compound; space group; system; theory; result
Mg6RuS6O2; I4/mmm; -; GGA-PBEsol; net magnetization 0.1 μ_B/atom
BAl6P2As5; #44; ε_biax = +0.5% in the (001) plane; PET-MAD-S 1.6+D3(BJ) (machine-learned potential); "strain energy per atom 0.417 meV/atom; average of the two in-plane principal stresses (tension taken as positive) 0.639 GPa"